Relaxed structures from a DFT study of amorphous Ni45Al30O25; melt-quenched, begun with parallel moments

They can include metastable forms, forms that only their symmetry keeps from distorting, and reference structures, such as a clean host or a free molecule. Many lattices were held, and may come from another functional. Learned potentials proposed many of the starting structures, and made any amorphous part.

A cell of the glass (42 Al, 63 Ni and 35 O atoms, net moment 5.1 μB), relaxed in PBEsol with its volume free:
140
Lattice="11.7603 0 0 0 11.7603 0 0 0 11.7603" pbc="T T T"
Ni 1.896 10.08 0.084
Al 9.422 3.91 0.199
Al 3.573 6.108 0.236
O 10.416 11.656 0.163
Al 0.104 6.066 0.341
Ni 7.793 8.71 0.336
Ni 0.178 8.398 0.422
Ni 7.04 0.403 0.653
Ni 3.137 0.138 0.914
Ni 7.231 4.534 0.878
O 10.614 4.995 1.032
O 9.621 2.404 1.152
Ni 3.787 8.398 1.262
Al 5.814 9.68 1.273
Al 3.68 2.369 1.39
Ni 4.918 4.425 1.357
Ni 5.973 6.725 1.388
Ni 6.193 2.359 1.637
Ni 1.866 7.027 1.554
Al 10.015 0.683 1.655
Ni 2.44 4.525 1.743
Al 10.01 8.798 1.68
Ni 7.95 10.529 1.915
Ni 5.192 0.29 2.104
Ni 1.488 9.251 2.189
Al 1.278 11.609 2.226
O 0.819 3.664 2.512
O 11.514 0.61 2.636
Al 8.506 2.723 2.55
Al 11.056 4.516 2.686
Ni 3.965 6.125 2.715
O 9.335 7.475 2.664
Ni 3.747 10.285 2.741
O 9.704 10.254 2.671
Ni 7.515 8.19 2.76
Ni 6.529 4.016 3.196
Ni 5.174 8.233 3.156
O 9.229 1.161 3.281
Ni 7.377 0.609 3.366
Ni 3.152 0.973 3.369
Ni 4.1 3.575 3.472
O 9.621 3.859 3.465
Ni 6.121 10.385 3.54
O 11.56 5.991 3.598
Ni 2.816 8.068 3.611
Al 1.63 5.956 3.705
Al 6.362 6.332 3.797
Al 1.693 2.939 3.884
Al 5.463 1.65 4.111
Al 10.225 7.049 4.114
Al 8.854 9.724 4.238
Al 10.775 0.771 4.34
Ni 2.054 10.42 4.261
Al 8.351 4.55 4.557
O 0.398 2.083 4.828
O 10.367 8.643 4.81
O 1.627 4.53 4.909
Ni 4.281 6.745 5.031
O 9.294 5.971 5.133
Ni 6.714 8.625 5.065
Al 4.384 9.365 5.06
O 0.354 11.326 5.07
O 9.678 10.979 5.236
Ni 5.688 4.574 5.265
Ni 4.021 11.637 5.333
Ni 3.647 2.167 5.511
Al 1.641 0.764 5.613
Ni 3.404 4.471 5.647
Ni 6.575 11.14 5.647
Al 11.195 9.942 5.726
O 9.964 1.533 5.833
Ni 6.993 2.333 5.75
Al 2.254 7.765 5.916
Al 8.641 0.402 6.211
O 8.52 3.858 6.2
O 0.895 6.627 6.335
O 0.986 9.049 6.262
Ni 6.436 6.659 6.362
O 11.215 4.221 6.495
Al 11.241 2.437 6.567
Al 1.1 4.906 6.615
Al 9.766 5.222 6.728
Ni 2.693 10.027 6.766
Al 5.661 0.955 7.141
O 0.902 1.429 7.125
Ni 5.013 3.237 7.1
Ni 4.569 8.061 7.056
Al 7.183 4.473 7.337
Al 4.417 5.727 7.323
Al 11.655 7.884 7.329
Ni 4.909 10.429 7.279
O 10.194 6.878 7.431
Ni 6.797 8.79 7.449
O 10.708 9.481 7.414
Ni 3.387 0.666 7.571
O 8.906 11.656 7.897
O 8.625 5.262 8.217
Al 8.538 7.113 8.159
Ni 7.093 11 8.317
O 10.843 2.399 8.418
O 1.179 4.531 8.39
Ni 3.169 4.039 8.46
Ni 2.772 8.143 8.463
Ni 6.907 2.48 8.605
Al 10.091 10.601 8.574
Al 0.592 1.148 8.832
O 0.821 7.458 8.8
Ni 6.128 6.818 8.85
Ni 5.437 4.391 9.083
O 2.217 0.34 9.211
Ni 5.021 9.085 9.217
Ni 4.651 2.157 9.259
Al 9.206 2.346 9.308
Al 2.826 10.384 9.339
O 11.377 11.57 9.335
Ni 5.047 11.585 9.371
Al 1.662 5.996 9.492
Al 0.036 3.691 9.702
Ni 3.95 6.275 9.654
Ni 7.553 8.512 9.745
Ni 7.715 4.548 9.983
Ni 7.277 0.818 10.149
Ni 1.014 8.794 10.065
O 9.958 9.794 10.129
O 1.051 2.297 10.158
O 10.135 3.48 10.408
Al 2.678 1.54 10.578
O 0.456 5.227 10.588
Ni 3.105 8.183 10.818
Ni 6.512 10.391 10.767
Al 9.862 8.19 10.888
Al 11.491 10.676 10.947
Ni 3.915 3.727 10.966
Al 6.331 2.951 11.054
Ni 5.67 5.469 11.068
Ni 5.51 7.973 11.186
Al 7.693 6.555 11.267
Ni 4.228 10.287 11.325
Ni 8.7 10.892 11.37
Ni 4.964 1.006 11.456

A cell of the glass (42 Al, 63 Ni and 35 O atoms, net moment 2 μB), relaxed in PBEsol with its volume free:
140
Lattice="11.6476 0 0 0 11.6476 0 0 0 11.6476" pbc="T T T"
Ni 4.536 0.837 0.026
O 0.513 4.222 0.123
Ni 3.609 10.328 0.132
O 11.146 6.609 0.161
Al 10.433 4.94 0.305
Al 10.077 8.013 0.255
Ni 7.075 3.971 0.501
O 9.386 3.514 0.693
O 10.581 9.56 0.921
Ni 6.855 11.555 0.929
Al 1.293 2.741 0.971
Al 6.707 8.543 0.957
O 9.861 0.824 1.102
Al 2.583 7.956 1.204
Ni 8.675 9.952 1.406
Ni 8.166 1.843 1.491
Ni 2.542 0.384 1.577
Ni 5.81 2.086 1.561
Ni 5.076 4.474 1.703
O 1.615 6.31 1.689
Ni 4.805 6.801 1.733
O 0.735 1.253 1.806
Ni 3.589 2.524 1.824
Ni 7.127 5.927 1.904
Ni 4.644 9.127 1.968
O 1.576 9.258 1.974
O 10.438 5.261 2.141
Ni 8.531 7.765 2.115
Ni 4.753 11.464 2.173
O 1.819 3.698 2.47
Al 11.514 9.62 2.455
Al 10.721 1.153 2.649
Al 9.325 3.92 2.561
Al 2.966 5.223 2.587
Al 0.067 6.322 2.689
Ni 8.593 0.012 2.894
Ni 6.966 3.625 2.934
Ni 6.671 10.28 2.97
O 10.805 2.915 3.182
O 11.294 7.944 3.168
Al 2.685 10.043 3.193
Ni 6.348 7.939 3.432
Ni 1.107 0.243 3.507
Al 6.392 1.197 3.629
Ni 3.65 7.562 3.666
Al 3.493 1.046 3.751
Ni 4.515 3.388 3.794
Al 5.725 5.66 3.817
Al 0.648 3.657 3.858
Ni 8.651 9.397 3.9
Ni 8.54 2.14 4.039
O 0.663 5.451 4.138
Al 8.243 6.629 4.157
Ni 4.801 9.716 4.316
Ni 10.62 10.844 4.339
Al 10.647 8.288 4.848
Ni 7.872 4.28 4.93
Ni 3.767 5.511 4.993
O 9.824 6.657 5.011
Al 8.467 0.014 5.145
O 1.005 2.983 5.423
Al 1.599 6.437 5.399
Ni 1.34 10.764 5.393
Ni 4.948 7.581 5.549
Ni 2.872 9.035 5.496
Ni 6.125 11.312 5.451
Ni 2.169 1.523 5.64
Ni 4.756 1.784 5.598
Ni 5.704 4.056 5.609
Al 6.976 8.993 5.581
Ni 3.606 11.353 5.83
O 0.378 7.729 5.919
Ni 7.096 1.94 6.063
Ni 6.881 6.15 6.113
Al 9.24 2.839 6.354
Ni 3.447 3.625 6.434
Ni 9.167 9.791 6.359
Al 11.007 0.055 6.494
O 10.403 4.245 6.467
Al 9.378 5.705 6.48
O 10.566 1.802 6.932
Al 0.411 3.789 6.875
O 1.32 5.323 6.864
Ni 4.864 9.722 6.855
Ni 4.76 5.52 7.227
Ni 8.015 0.08 7.423
Ni 7.456 4.178 7.366
Ni 3.413 7.785 7.383
Ni 8.065 7.807 7.446
Ni 5.62 0.429 7.583
Ni 5.462 3.002 7.592
Al 5.775 7.679 7.729
Al 11.622 7.698 7.662
Al 3.461 1.621 7.76
O 10.259 6.528 7.879
Al 2.674 10.516 7.883
Ni 6.942 9.81 8.114
O 11.586 0.066 8.203
Al 2.341 5.758 8.311
O 1.621 7.466 8.344
O 10.833 9.101 8.378
Ni 7.462 2.046 8.549
O 0.596 3.081 8.533
Al 11.114 1.709 8.64
Ni 6.941 5.962 8.772
O 2.543 0.513 8.853
Ni 4.021 4.134 9.014
Al 9.105 9.32 9.104
Ni 4.633 9.111 9.208
O 1.625 9.816 9.188
Al 9.196 6.202 9.324
Ni 4.47 6.593 9.391
Al 11.597 10.404 9.387
Ni 5.207 1.857 9.53
Ni 4.405 11.333 9.592
Ni 6.528 3.879 9.727
O 1.225 5.417 9.711
Al 2.493 8.353 9.744
Al 6.934 11.589 9.712
Ni 6.663 8.086 9.96
O 10.17 1.836 10.128
Al 1.398 3.672 10.083
O 9.832 10.616 10.108
O 9.801 4.768 10.224
O 9.447 7.822 10.222
Al 8.906 3.149 10.521
Al 2.101 0.439 10.674
O 3.11 4.038 10.742
O 0.415 11.428 10.819
O 1.463 2.103 10.929
Ni 6.902 1.841 11.086
Ni 5.794 10.104 11.088
Al 10.376 0.305 11.167
Al 6.016 5.87 11.155
O 1.736 7.763 11.23
Al 4.65 3.241 11.345
Al 1.155 6.068 11.407
Ni 4.607 8.02 11.355
Ni 8.03 6.874 11.538
Ni 3.757 5.64 11.574

A cell of the glass (42 Al, 63 Ni and 35 O atoms, net moment 0.8 μB), relaxed in PBEsol with its volume free:
140
Lattice="11.653 0 0 0 11.653 0 0 0 11.653" pbc="T T T"
Ni 4.538 0.837 0.026
O 0.513 4.224 0.124
Ni 3.61 10.333 0.132
O 11.15 6.613 0.162
Al 10.437 4.942 0.305
Al 10.081 8.015 0.255
Ni 7.078 3.973 0.501
O 9.39 3.516 0.694
O 10.586 9.565 0.922
Ni 6.858 11.561 0.93
Al 1.294 2.743 0.971
Al 6.71 8.546 0.958
O 9.864 0.825 1.103
Al 2.585 7.96 1.205
Ni 8.678 9.957 1.407
Ni 8.17 1.844 1.493
Ni 2.543 0.384 1.578
Ni 5.812 2.088 1.562
Ni 5.079 4.476 1.704
O 1.616 6.312 1.69
Ni 4.807 6.804 1.734
O 0.735 1.253 1.807
Ni 3.59 2.526 1.825
Ni 7.13 5.93 1.905
Ni 4.647 9.131 1.968
O 1.577 9.262 1.975
O 10.445 5.265 2.142
Ni 8.535 7.768 2.117
Ni 4.755 11.469 2.174
O 1.82 3.699 2.47
Al 11.52 9.625 2.456
Al 9.329 3.92 2.563
Al 2.968 5.226 2.588
Al 10.726 1.153 2.65
Al 0.066 6.324 2.688
Ni 8.597 0.013 2.895
Ni 6.969 3.627 2.934
Ni 6.674 10.285 2.972
O 10.811 2.917 3.183
O 11.299 7.948 3.169
Al 2.687 10.048 3.195
Ni 6.351 7.942 3.434
Ni 1.108 0.244 3.509
Al 6.395 1.198 3.631
Ni 3.652 7.565 3.668
Al 3.495 1.047 3.752
Ni 4.518 3.389 3.795
Al 5.728 5.663 3.819
Al 0.65 3.658 3.859
Ni 8.655 9.402 3.901
Ni 8.543 2.141 4.041
O 0.663 5.454 4.139
Al 8.247 6.632 4.159
Ni 4.803 9.72 4.319
Ni 10.625 10.849 4.341
Ni 7.876 4.282 4.932
Al 10.652 8.292 4.851
Ni 3.769 5.513 4.996
O 9.829 6.66 5.013
Al 8.471 0.014 5.146
O 1.007 2.985 5.426
Al 1.601 6.44 5.402
Ni 1.34 10.769 5.396
Ni 2.873 9.038 5.498
Ni 6.127 11.318 5.453
Ni 2.17 1.524 5.642
Ni 4.758 1.785 5.601
Ni 5.707 4.058 5.612
Ni 4.95 7.584 5.552
Al 6.98 8.998 5.584
Ni 3.607 11.357 5.832
O 0.378 7.732 5.922
Ni 7.099 1.941 6.066
Ni 6.885 6.153 6.116
Al 9.244 2.84 6.357
Ni 3.449 3.627 6.438
Ni 9.171 9.795 6.361
Al 11.012 0.055 6.497
O 10.408 4.247 6.47
Al 9.382 5.707 6.482
O 10.571 1.804 6.935
Al 0.411 3.791 6.879
O 1.32 5.326 6.867
Ni 4.866 9.727 6.859
Ni 4.763 5.523 7.231
Ni 8.019 0.08 7.426
Ni 7.459 4.18 7.369
Ni 3.414 7.788 7.387
Ni 8.069 7.811 7.449
Ni 5.622 0.43 7.586
Ni 5.464 3.004 7.595
Al 5.778 7.682 7.732
Al 11.628 7.701 7.665
Al 3.463 1.621 7.764
O 10.264 6.531 7.883
Al 2.675 10.521 7.886
Ni 6.946 9.815 8.117
O 11.591 0.066 8.207
Al 2.342 5.76 8.316
O 1.621 7.47 8.348
O 10.839 9.105 8.382
O 0.596 3.083 8.538
Al 11.119 1.71 8.645
Ni 7.466 2.047 8.553
Ni 6.944 5.964 8.776
O 2.544 0.514 8.857
Ni 4.022 4.136 9.019
Al 9.109 9.324 9.108
Ni 4.635 9.115 9.212
O 1.626 9.821 9.192
Al 9.2 6.205 9.327
Ni 4.472 6.596 9.396
Al 11.602 10.409 9.393
Ni 5.21 1.857 9.534
Ni 4.407 11.338 9.596
Ni 6.531 3.881 9.731
O 1.225 5.419 9.715
Al 2.495 8.357 9.748
Al 6.937 11.594 9.717
Ni 6.666 8.09 9.965
O 10.174 1.837 10.134
Al 1.398 3.674 10.087
O 9.836 10.62 10.113
O 9.805 4.77 10.229
O 9.452 7.825 10.227
Al 8.91 3.15 10.527
Al 2.102 0.439 10.679
O 3.111 4.04 10.747
O 0.414 11.433 10.824
O 1.463 2.105 10.934
Ni 6.905 1.842 11.091
Ni 5.797 10.109 11.094
Al 10.381 0.304 11.171
Al 6.019 5.873 11.16
O 1.736 7.767 11.235
Al 4.652 3.243 11.351
Al 1.156 6.07 11.412
Ni 4.609 8.023 11.36
Ni 8.034 6.877 11.543
Ni 3.759 5.643 11.58

A cell of the glass (42 Al, 63 Ni and 35 O atoms, net moment 8 μB), relaxed in PBEsol with its volume free:
140
Lattice="11.7256 0 0 0 11.7256 0 0 0 11.7256" pbc="T T T"
O 11.582 3.008 0.098
Ni 8.565 1.681 0.176
Al 1.56 3.185 0.432
Ni 2.425 10.371 0.387
Al 9.998 7.873 0.542
Ni 5.048 1.688 0.63
Ni 6.537 7.653 0.6
Al 2.06 7.997 0.582
Ni 10.353 0.155 0.993
Ni 6.732 0.002 1.195
O 9.661 4.47 1.177
Ni 4.399 8.754 1.283
Al 10.409 2.793 1.38
Ni 0.212 9.831 1.43
O 1.811 1.716 1.458
Ni 8.633 10.096 1.637
O 1.762 4.433 1.689
Al 4.345 11.131 1.714
Al 7.008 2.42 1.835
O 4.254 2.848 2.033
O 9.407 7.004 2.025
Al 0.814 0.236 2.081
O 8.813 2.248 2.096
Al 2.727 5.816 2.225
O 1.925 7.384 2.255
Ni 6.448 9.474 2.341
Al 10.033 5.438 2.573
O 4.437 5.709 2.645
Ni 2.506 9.499 2.65
Al 2.996 1.855 2.814
Al 5.441 7.208 2.825
Al 8.004 7.728 2.83
O 11.197 3.097 2.949
O 11.658 5.863 2.86
Al 8.791 0.668 2.986
O 6.943 0.896 2.974
O 6.709 3.743 2.996
Al 4.998 4.085 2.981
Ni 10.443 10.718 3.137
Al 0.806 4.297 3.34
O 4.221 0.498 3.376
O 6.936 6.349 3.473
O 1.717 0.67 3.611
Al 0.84 7.149 3.786
Ni 4.627 9.312 3.83
O 2.235 3.089 3.935
O 9.305 4.646 4.017
O 2.093 5.591 3.986
Ni 0.579 9.65 4.001
Al 7.576 4.822 4.102
Al 5.901 0.029 4.233
Al 8.547 9.849 4.27
Al 2.896 11.189 4.345
O 8.603 8.029 4.528
O 9.161 1.497 4.697
Al 10.431 3.07 4.716
O 4.637 3.891 4.706
O 0.08 4.235 5.025
Ni 2.576 8.976 5.06
O 7.434 11.012 5.096
Al 10.65 0.354 5.176
Al 2.947 4.452 5.162
O 11.322 6.872 5.224
O 11.653 1.76 5.308
Al 1.662 1.942 5.27
O 6.265 1.468 5.421
Ni 10.576 9.934 5.557
O 7.238 4.23 5.75
O 2.8 0.641 5.767
Al 5.802 3.119 5.827
Al 9.71 7.619 5.86
Al 7.892 0.828 6.059
Ni 4.258 7.642 6.101
Ni 4.487 9.98 6.137
Al 11.3 5.352 6.218
O 3.327 5.883 6.198
Ni 0.551 8.347 6.154
O 2.384 3.219 6.381
O 9.898 3.305 6.567
O 9.601 5.89 6.765
Al 8.473 4.275 7.109
Ni 8.092 10.189 7.053
Ni 0.634 10.401 7.178
Al 2.906 11.498 7.31
O 4.978 3.322 7.362
Al 6.052 8.785 7.417
Ni 2.559 8.989 7.443
O 0.808 5.398 7.466
Ni 4.656 5.463 7.495
Al 2.198 6.615 7.462
Ni 10.144 11.524 7.489
Ni 10.198 9.002 7.623
Al 3.261 2.901 7.883
Al 10.319 2.169 8.016
Ni 5.275 0.469 8.413
Ni 8.03 0.587 8.408
Ni 6.639 2.528 8.492
Ni 8.063 8.243 8.542
Ni 0.5 0.62 8.577
Al 9.692 6.316 8.649
Ni 0.493 8.22 8.569
Ni 4.365 10.032 8.635
Al 6.513 6.35 8.654
Ni 4.225 7.55 8.653
Al 0.855 4.735 9.189
Ni 9.028 10.31 9.236
Ni 2.709 0.958 9.284
Ni 7.837 4.562 9.29
Ni 11.35 10.32 9.279
Ni 6.688 10.428 9.27
Ni 5.392 4.317 9.405
Ni 3.298 5.372 9.379
Ni 10.235 4.214 9.647
Al 2.051 10.201 9.601
Ni 8.609 2.418 9.759
Ni 2.158 7.381 9.947
Ni 10.124 8.243 9.87
Ni 0.154 2.435 9.994
Ni 6.097 8.176 10
Ni 10.174 0.583 10.079
Al 4.626 2.083 10.129
Ni 2.549 3.256 10.091
Ni 11.582 6.513 10.436
Ni 6.621 0.889 10.483
Ni 8.275 6.729 10.52
Ni 3.872 8.982 10.704
Ni 4.429 11.381 10.671
Ni 0.451 8.838 10.962
Ni 6.379 5.55 11.129
Ni 8.165 8.956 11.076
Ni 0.568 11.571 11.093
Ni 6.67 3.169 11.171
Al 4.358 6.709 11.231
Ni 8.288 11.253 11.218
Ni 2.161 5.502 11.385
Ni 10.266 10.071 11.391
Ni 4.331 4.157 11.492
Al 8.61 4.541 11.512
Ni 2.779 0.991 11.646
Al 6.083 9.952 11.605
